Calculated properties

SevenNet-l3i5 (machine-learned potential) run on Na2CdPb (space group F-43m), Bi-on-Cd substitution, on 1 of 8 sublattice sites finished: substitution energy = -0.19 eV
PET-MAD-S 1.6+D3(BJ) (machine-learned potential) run on BiSbSeTe2 (space group C2/m) finished: bulk modulus = 25 GPa
PET-OMat-S (machine-learned potential) run on IrNiGe2 (space group Pmn21), (100) surface plane, 7.3 Å thin film finished: surface energy = 1.44 J/m²
PET-OMat-S (machine-learned potential) run on ordered Ta0.5Nb0.5C (space group R-3m), Hf-on-Nb substitution, on 1 of 7 sublattice sites finished: substitution energy = -1.15 eV
DFT-PBEsol run on CuAu-ordered GaAs0.5Sb0.5, Sn-on-Sb substitution, 25% Sn doping finished: calculated gap between filled and empty levels = 0.000 eV
DFT-r2SCAN run on Ca3Au3PSb2 (space group P-6), S-on-Sb substitution (next to 6 Au and 3 Ca), 16.7% S doping finished: density of states within about 0.4 eV of the Fermi level = 0.139 states/eV per atom
DFT-PBEsol run on ordered Ge0.625Si0.375 (space group P3m1), neutral Ge vacancy defect (site 5 of 5), Si-rich limit, 32-atom supercell finished: defect formation energy = 3.03 eV
PBE+rVV10L run on AuIn (space group P4/mmm), (110) surface, 5.3 Å film finished: work function = 4.36 eV
DFT-PBEsol run on Al6P4AsSb (space group Cm), neutral P vacancy defect (site 4 of 4), cell size N_atoms = 36 finished: mean outward shift of the defect site's first shell of neighbours = -0.107 Å, largest shift of a host atom = 0.605 Å
SevenNet-l3i5 (machine-learned potential) run on ordered Hf0.5Zr0.5O2 (space group P21), (001) surface plane, 5.2 Å thin film finished: surface energy = 1.81 J/m²
RPBE run on RuSeTe (space group Pmn21), (100) surface plane, 7.9 Å thin film finished: ionization potential = 4.50 eV
MACE-MPA-0 (machine-learned potential) run on LaYO3 (space group P3m1), (11-20) surface, 5.7 Å film finished: surface energy = 1.18 J/m²
DFT-PBE run on InAlPAs (space group R3m), neutral As interstitial, 32-atom supercell, referenced to the pure elements finished: defect formation energy = 2.81 eV
DFT (LDA) run on alpha-quartz SiO2 (space group P3221), (0001) surface plane, 7.3 Å thin film finished: ionization potential = 8.68 eV [experimental value: SiO2 (amorphous): ionisation energy = 9.4 eV]
DFT (LDA) run on AuGa (space group Pnma), (100) surface plane, 15.5 Å thin film (remark: doubtful: it includes the strain energy of another functional's geometry) finished: surface energy = 1.20 J/m²
PBEsol+D3 run on ordered Ga0.5Al0.5Sb (space group R3m), (11-20) surface plane, 11.0 Å thin film (remark: doubtful: it includes the strain energy of another functional's geometry) finished: surface energy = 0.76 J/m²